{"compound": "CaPtP", "space_group": "P-6m2", "method": "optB86b-vdW", "remark": "doubtful: it includes the strain energy of another functional's geometry", "formation energy [eV/atom]": -1.1}
{"compound": "ordered TaW₁.₅Mo₁.₅", "space_group": "Pmm2", "system": "neutral O at an interstitial site (Oᵢ), 32-atom simulation cell", "method": "r²SCAN+D3(BJ)-ATM", "density of states within about 0.4 eV of the Fermi level [states/eV per atom]": 0.454}
{"compound": "Ti₈CuNi₂Pt", "space_group": "I4/mmm", "method": "EAM (force field)", "elastic Debye temperature [K]": 294.4}
{"compound": "Zr₃TaS₈", "space_group": "R3̄m", "system": "nanosheet, 3L", "method": "r²SCAN+D3(BJ)-ATM", "calculated band gap [eV]": 0.0}
{"compound": "ZrNbTiGe2", "space_group": "Cmmm", "method": "SevenNet-0 (machine-learned potential)", "bulk modulus [GPa]": 144}
{"compound": "SrAuBiSe₃", "space_group": "P2₁/m", "method": "DFT (PBEsol)", "remark": "without LO-TO splitting", "highest zone-center phonon [cm-1]": 185}
{"compound": "silver aluminum disulfide", "space_group": "R3̄m", "method": "DFT (r2SCAN)", "formation energy [eV/atom]": -0.9}
{"compound": "Nb₄MoGe₃", "space_group": "I4/mcm", "system": "(101) surface, thickness t = 9.0 Å", "method": "hybrid DFT (HSE06)", "remark": "doubtful: it includes the strain energy of another functional's geometry", "surface energy [J/m2]": 2.0}
{"compound": "Sc₂HfIr₂", "space_group": "P3̄m1", "system": "(112̄0) surface, thickness t = 8.9 Å", "method": "DFT (r2SCAN)", "surface energy [J/m2]": 1.8}
{"compound": "TaMo2C2", "space_group": "C2/m", "method": "r²SCAN+rVV10", "density of states within about 0.4 eV of the Fermi level [states/eV per atom]": 0.469}
{"compound": "Mo₃WOs₂Te₈", "space_group": "P1", "method": "DFT (PBEsol)", "remark": "doubtful: the gap is so narrow that the bands may be inverted", "electron effective mass [m_e]": 0.65}
{"compound": "SrSnO3", "space_group": "C2221", "method": "DFT (r2SCAN)", "lattice constant a [Å]": 5.770, "lattice constant b [Å]": 10.02, "lattice constant c [Å]": 9.786}
{"compound": "Ti₂TaRu₃", "space_group": "Cmmm", "system": "(010) surface, thickness t = 13.0 Å", "method": "WC", "density of states within about 0.2 eV of the Fermi level [states/eV per atom]": 0.632}
{"compound": "TaCo8", "space_group": "I4/mmm", "system": "(101) surface, 9.6 Å film", "method": "DFT (PBEsol)", "work function [eV]": 4.6}
{"compound": "PtZn₃", "space_group": "Pm3̄m", "system": "neutral Pt monovacancy (VPt), 32-atom simulation cell", "method": "vdW-DF2", "density of states within about 0.4 eV of the Fermi level [states/eV per atom]": 0.355}
{"compound": "PtTe", "space_group": "R3̄m", "system": "substitutional Se impurity at the Te site (SeTe), site fraction 1/26", "method": "HSE06+D3(BJ)", "substitution energy [eV]": 0.3}
{"compound": "Mg₃CdSn₂O₈", "space_group": "C2/m", "system": "substitutional Si impurity at the Sn site (SiSn), site fraction 1/4", "method": "vdW-DF-cx", "calculated widest gap near the Fermi level [eV]": 1.502, "calculated gap between filled and empty levels [eV]": 1.502}
{"compound": "Ca₄Ag₂Ga", "space_group": "R3̄m", "system": "(101̄1) surface, thickness t = 13.1 Å", "method": "DFT (PBEsol)", "density of states within about 0.2 eV of the Fermi level [states/eV per atom]": 0.582}
{"compound": "CsInBiH", "space_group": "P3m1", "system": "(112̄0) surface, thickness t = 7.1 Å", "method": "AM05", "electron affinity [eV]": 2.3}
{"compound": "Cs2PbCl2Br2", "space_group": "I4/mmm", "system": "(100) surface, 14.0 Å film", "method": "DFT (LDA)", "electron affinity [eV]": 2.8}
{"compound": "Co₂Ni₃As₂", "system": "(010)-oriented film, film thickness ~11 Å, plane indexed on the ordered lattice, Mn replacing the outermost Co atoms", "method": "N12", "density of states within about 0.2 eV of the Fermi level [states/eV per atom]": 0.798, "spin polarisation near the Fermi level [%]": -1.65, "largest spin moment on one atom [μB]": 3.064}
{"compound": "discandium carbide", "space_group": "P3̄m1", "system": "substitutional Ge impurity at the C site (GeC), with 25% germanium", "method": "DFT (r2SCAN)", "density of states within about 0.4 eV of the Fermi level [states/eV per atom]": 0.818}
{"compound": "CdSe", "space_group": "Fm-3m", "system": "As substituting for Se, 1 in 27", "method": "DFT (r2SCAN)", "lattice constant a [Å]": 5.685, "mean distance from the doped site to its 6 nearest neighbours [Å]": 2.799, "change in volume per atom [%]": -0.057}
{"compound": "Ru₆GaGe", "space_group": "P6̄m2", "method": "DFT (r2SCAN)", "density [g/cm³]": 11.33, "mean distance to the nearest neighbour [Å]": 2.639, "lattice constant a [Å]": 5.439, "lattice constant c [Å]": 4.283, "mean distance from Ge to its 12 nearest neighbours [Å]": 2.682, "mean distance from Ga to its 12 nearest neighbours [Å]": 2.677}